First-principles data

1. In2GaAs2Sb [P-3m1]: MS-B86bl electronic DOS in a window of about ±0.4 eV centered on the Fermi energy 0.470 states/eV per atom
2. Hf-Pt-Ni compound Hf2Pt3Ni3 [P6_3/mmc], neutral nickel-site vacancy, supercell size: 48 atoms, reference: pure elements: SevenNet-0 (machine-learned potential) defect formation enthalpy ΔHf 1.1 eV
3. SnWMoS6 (tin tungsten molybdenum sulfide) [Cm]: rVV10 B0 41 GPa
4. Pu-Ta-Rh compound Pu2TaRh9 [P-3m1], (0001)-oriented surface, thickness t = 6.8 Å: r²SCAN+D3(BJ)-ATM surface formation energy 2.1 J/m2